Computed values

Formula; Space group; Theory; Conduction-band effective mass [mₑ]
Cd2SeTe; Cm; r2SCAN; 0.09
tetragonal MgGe₃O₄; P4mm; LDA; 0.42